| formula | symmetry | method | result | observed |
|---|---|---|---|---|
| CsRbAsP2 | Fmmm | r²SCAN | density ρ 3.30 g/cc; E_compound − E_competing phases 18 meV/atom; cohesive energy of the solid 2.78 eV atom⁻¹ | - |
| Na5Li5Sb2 | P-3m1 | r²SCAN | density ρ 2.17 g/cc; cohesive energy of the solid 1.92 eV atom⁻¹; N(EF) 0.134 per eV per atom | - |
| sodium lutetium sulfide | R-3m | r²SCAN | density ρ 5.04 g/cc; E_compound − E_competing phases -175 meV/atom; cohesive energy of the solid 4.93 eV atom⁻¹ | - |
| LiAlH4 | I41/a | r2SCAN+rVV10 | density ρ 1.20 g/cc; E_compound − E_competing phases 35 meV/atom; cohesive energy of the solid 2.65 eV atom⁻¹ | LiAlH4 (P21/c): density 0.917 g/cm³ (relative density), cohesive energy 1472.7 kJ/mol (298.15 K, atomisation enthalpy at 298 K) |
| NiIrBeB | P3m1 | r²SCAN | density ρ 11.22 g/cc; cohesive energy of the solid 5.70 eV atom⁻¹; N(EF) 0.186 per eV per atom | - |
| Y2BiThO4 | P4/mmm | r²SCAN | density ρ 7.78 g/cc; cohesive energy of the solid 6.87 eV atom⁻¹; N(EF) 0.075 per eV per atom | - |
| NaAlSi3 | I4mm | GGA-PBEsol | density ρ 2.34 g/cc; N(EF) 0.27 per eV per atom | - |
| Rb2PtCd | P-3m1 | r²SCAN | density ρ 5.18 g/cc; E_compound − E_competing phases 66 meV/atom; cohesive energy of the solid 2.20 eV atom⁻¹; N(EF) 0.26 per eV per atom | - |
| La2MgSi2I2 | Immm | r2SCAN+rVV10 | density ρ 5.02 g/cc; E_compound − E_competing phases 107 meV/atom; cohesive energy of the solid 4.26 eV atom⁻¹; N(EF) 0.33 per eV per atom | - |
| ScMg6AlB4 | P-6m2 | r²SCAN | density ρ 2.32 g/cc; E_compound − E_competing phases 36 meV/atom; cohesive energy of the solid 3.80 eV atom⁻¹; N(EF) 0.31 per eV per atom | - |
| BaTl2Sb | P4/mmm | GGA-PBEsol | density ρ 8.86 g/cc; N(EF) 0.36 per eV per atom | - |
| erbium orthoaluminate | P6_3/mmc | r²SCAN | density ρ 7.02 g/cc; E_compound − E_competing phases 98 meV/atom | - |
| Th2(CN2)N2 | Immm | r²SCAN | density ρ 6.38 g/cc; E_compound − E_competing phases 74 meV/atom; cohesive energy of the solid 6.92 eV atom⁻¹ | - |
| YCuP2 | P2_1/m | r²SCAN | density ρ 5.22 g/cc; E_compound − E_competing phases 12 meV/atom; cohesive energy of the solid 4.70 eV atom⁻¹; N(EF) 0.12 per eV per atom | - |
| MgZnNF | P-6m2 | r²SCAN | density ρ 4.29 g/cc; E_compound − E_competing phases 220 meV/atom; cohesive energy of the solid 3.65 eV atom⁻¹ | - |
| NaZnN | P63/mmc | rev-vdW-DF2 | density ρ 4.10 g/cc; N(EF) 0.012 per eV per atom | - |